Simulation summary

formula, space group, method, result
CaMgAgCd, F-43m, r²SCAN, formation energy -0.24 eV per atom
LaMnSi, #129, "r2SCAN with spin-orbit coupling, self-consistent", MAE per unit volume K in r2SCAN with self-consistent spin-orbit coupling 0.97 MJ/m³; magnetocrystalline anisotropy energy (MAE) per magnetic atom from self-consistent r²SCAN calculations 0.402 meV
CsYBeSe3, #63, HSE, calculated min. direct gap 3.06 eV; ρ_calc 4.40 g cm⁻³; E_hull (compound itself excluded from the hull) 6 meV/atom
Tl2ZnSe4, #227, HSE06+D3, ρ_calc 7.43 g cm⁻³